Computed values

Compound  Symmetry  System  Theory  Remark  Result
Cu2Ga3  P-3m1  +0.75% uniaxial strain along [0001]  r²SCAN+D3(BJ)  -  N(E) within ~0.2 eV of E$_{F}$ 0.351 states/eV per atom
AlNiSrGe$_{2}$  I4mm  -  DFT-r2SCAN  -  N(E) within ~0.2 eV of E$_{F}$ 0.327 states/eV per atom; ħω_p (directional average) 4.615 eV; unscreened plasma energy in the basal plane 4.497 eV; ω$_{p}$ ∥ c 4.843 eV; directionally averaged resistivity–mean free path product 17.18 10⁻¹⁶ Ω m²; ρλ perpendicular to the c-axis 18.13 10⁻¹⁶ Ω m²
Re3Ag  Cmmm  -  vdW-DF-cx  -  N(E) within ~0.2 eV of E$_{F}$ 0.759 states/eV per atom; average v$_{F}$ 5.522 10⁵ m/s
SnAu$_{4}$Sc  P6/mmm  -  WC  -  N(E) within ~0.2 eV of E$_{F}$ 0.418 states/eV per atom
AuAlBa$_{2}$  Amm2  -  DFT-r2SCAN  -  N(E) within ~0.2 eV of E$_{F}$ 0.688 states/eV per atom; average v$_{F}$ 3.356 10⁵ m/s; ħω_p (directional average) 2.685 eV; directionally averaged resistivity–mean free path product 26.33 10⁻¹⁶ Ω m²
ScY$_{2}$Ag  P4/mmm  -  MS-B86bl  -  N(E) within ~0.2 eV of E$_{F}$ 1.585 states/eV per atom; average v$_{F}$ 2.266 10⁵ m/s
Ir$_{6}$TiZr  P4/mmm  -  r²SCAN+SOC  -  N(E) within ~0.2 eV of E$_{F}$ 0.672 states/eV per atom
Ti3NbCN3  R3m  -  DFT-r2SCAN  -  N(E) within ~0.2 eV of E$_{F}$ 0.375 states/eV per atom
Zn$_{2}$CaGe$_{2}$  C2/m  on the lattice of SrZn2Ge2  SCAN  -  N(E) within ~0.2 eV of E$_{F}$ 0.152 states/eV per atom
LaScIn  P4/nmm  -  DFT-HSE06  -  N(E) within ~0.2 eV of E$_{F}$ 1.195 states/eV per atom
SnMg$_{4}$Sb  P4/mmm  -  HISS+SOC  doubtful  N(E) within ~0.2 eV of E$_{F}$ 0.382 states/eV per atom
Zn$_{2}$SeTe  R$\bar{3}$m  on the lattice of Sn2SeTe  DFT-PBEsol  -  N(E) within ~0.2 eV of E$_{F}$ 0.840 states/eV per atom